DFT results

[r²SCAN] rhombohedral bismuth: density of states N(E) averaged over approximately EF ± 0.4 eV = 0.135 states/eV per atom, structural energy difference relative to the Pm-3m form = -74.49 meV/atom
[PBE] LuFe6Ge3Si3 [P-6m2], +1.6% uniaxial strain along [0001]: density of states N(E) averaged over approximately EF ± 0.4 eV = 0.786 states/eV per atom, near-EF spin polarization = -41.92 %, maximum spin magnetic moment on a single atom = 1.348 μ_B
[r²SCAN] monoclinic Pt3 Si5 Ti2 Zr2 [C2, no. 5]: density of states N(E) averaged over approximately EF ± 0.4 eV = 0.571 states/eV per atom
[r²SCAN+rVV10] cubic thorium dodecaboride [Fm-3m, no. 225], at p = 2.5 GPa: density of states N(E) averaged over approximately EF ± 0.4 eV = 0.121 states/eV per atom
[r²SCAN] trigonal Co6 Ge3 Si3 Ti1 [P3m1, no. 156]: density of states N(E) averaged over approximately EF ± 0.4 eV = 0.666 states/eV per atom, near-EF spin polarization = -16.32 %, maximum spin magnetic moment on a single atom = 1.001 μ_B
[WC] monoclinic Mo1 Pt4 Si6 Zr1 [Pm, no. 6], -1.5% [001] uniaxial strain: density of states N(E) averaged over approximately EF ± 0.4 eV = 0.283 states/eV per atom
[PBEsol] monoclinic C1 Si7 [C2/m, no. 12], +1.5% (001) biaxial strain: density of states N(E) averaged over approximately EF ± 0.4 eV = 0.102 states/eV per atom, energy relative to the unstrained structure = 5.276 meV/atom, half-trace of the in-plane stress tensor (compression negative) = 3.224 GPa
[vdW-DF] trigonal As2 Ge2 Te5 [P-3m1, no. 164], P-3m1 ordered phase, 0% dissimilar pairs: density of states N(E) averaged over approximately EF ± 0.4 eV = 0.387 states/eV per atom
[rev-vdW-DF2] tetragonal Cd1 O3 Pb1 Zn1 [P4mm, no. 99], at p = 3 GPa: density of states N(E) averaged over approximately EF ± 0.4 eV = 0.080 states/eV per atom
[PBE] tetragonal Al12 Mo1 Ti2 W1 [I4/mmm, no. 139]: density of states N(E) averaged over approximately EF ± 0.4 eV = 0.342 states/eV per atom
[PBE] simple cubic germanium [Pm-3m, no. 221]: density of states N(E) averaged over approximately EF ± 0.4 eV = 0.485 states/eV per atom, highest Γ-point phonon frequency of the simulation cell = 138.6 cm-1
[PBE+rVV10L] VZr [Pm-3m], +2.4% uniaxial strain along [001]: density of states N(E) averaged over approximately EF ± 0.4 eV = 1.141 states/eV per atom, maximum spin magnetic moment on a single atom = 1.949 μ_B, energy relative to the unstrained structure = 2.772 meV/atom, tension-positive uniaxial stress = 1.971 GPa
[GFN1-xTB (tight binding)] trigonal Mo1 Nb1 Se8 W2 [P3m1, no. 156], -2.4% (0001) biaxial strain: density of states N(E) averaged over approximately EF ± 0.4 eV = 0.317 states/eV per atom, energy relative to the unstrained structure = 11.59 meV/atom, half-trace of the in-plane stress tensor (compression negative) = -4.256 GPa
[GFN1-xTB (tight binding)] WNb2ReS8 [Pmm2], -1% biaxial strain in the (001) plane (remark: doubtful: it relaxed to a cell whose proportions differ from the given one's by over 8%): density of states N(E) averaged over approximately EF ± 0.4 eV = 0.426 states/eV per atom, energy relative to the unstrained structure = 1.313 meV/atom, half-trace of the in-plane stress tensor (compression negative) = -1.418 GPa
[WC] cubic La1 Pb3 [Pm-3m, no. 221]: density of states N(E) averaged over approximately EF ± 0.4 eV = 0.595 states/eV per atom
[PBEsol] monoclinic Cu3 Li4 Nb1 O8 [C2/m, no. 12], +1.5% (001) biaxial strain (remark: doubtful): density of states N(E) averaged over approximately EF ± 0.4 eV = 0.303 states/eV per atom, maximum spin magnetic moment on a single atom = 0.742 μ_B, energy relative to the unstrained structure = 2.875 meV/atom